Calculated properties

Task: estimate the HSE06 ΔSCF on r2SCAN geometries result for a Mg_B center in h-BN (at the measured lattice, charge -1, atom: B with 3 N at 1.38 to 1.48 Å, 2.5 Å from the defect) (remark: such values missed their lab check, which had only other elements).
Answer: B 1s core-level shift relative to the perfect crystal -1.72 eV

Task: estimate the r2SCAN ΔSCF on r2SCAN+rVV10 geometries result for a B atom (bonded to 3 Cl, and to O of the surface) of intact adsorbed BCl3 on (OH + H)/Si(100)-(2×1) (one pair per dimer, all OH on one side of the row) (coverage 0.85 per nm²) (remark: not checked against measurements; at best metastable, as a reacted form is lower).
Answer: B 1s CLS relative to B coordinated to 3 Cl in an isolated BCl₃ molecule -2.35 eV, initial-state contribution to the boron 1s chemical shift from boron with 3 bonded chlorine neighbours in BCl₃ vapour -0.73 eV and final-state effect on the B 1s core-electron binding energy shift from B bonded to 3 Cl in gaseous BCl₃ -1.62 eV

Task: estimate the HSE06 ΔSCF on r2SCAN+rVV10 geometries result for a B atom (bonded to 3 Cl, and to O of the surface) of intact adsorbed BCl3 on dried a-SiO₂ slab with a free OH coverage of 1.4 nm⁻² and strained Si exposed at the surface (coverage 0.69 per nm²) (remark: not checked against measurements; one small patch, and a learned potential made the glass; the surface is metastable, as it has a lower form; at best metastable, as a reacted form is lower).
Answer: B 1s CLS relative to B coordinated to 3 Cl in an isolated BCl₃ molecule -1.13 eV